Calculated properties

[r²SCAN+rVV10] HgCd4Te5 in R3m, (01-120) surface, ending in HgCd4Te5 over HgCd4Te5, from the bulk band edges: electron affinity = 4.72 eV
[r²SCAN+rVV10] CuGaTeSe in Cc, (11-1) surface, ending in Cu over Se, from the bulk band edges: electron affinity = 4.18 eV
[r²SCAN+rVV10] C2H3KS3(1 0 0) in P21/c, H-terminated, with 2 H, C and 2 S beneath, from the bulk band edges: electron affinity = 2.46 eV
[DFT-r2SCAN] O6SbSr2Y(01-12) in R-3, terminated by 2 O, with YSb beneath, from the bulk band edges: electron affinity = 0.92 eV
[DFT-HSE06] manganese metasilicate(1 1 0) in Pbcn, O-terminated, with Mn beneath, from the bulk band edges: electron affinity = 2.73 eV
[DFT-HSE06] SrLa2O4 in Fd-3m, (100) surface, ending in half a plane of Sr over 2 O, from the bulk band edges: electron affinity = 0.24 eV
[DFT-HSE06] calcium selenate(0 1 0) in Cmce, O-terminated, with CaSeO2 beneath, from the bulk band edges: electron affinity = 3.30 eV
[DFT-r2SCAN] Ba3GeMgN4(1 0 0) in Pnna, terminated by 2 Ba, with 2 N and 2 N beneath, from the bulk band edges (remark: The ionisation energy lies outside the usual range, so it may be wrong): electron affinity = -0.46 eV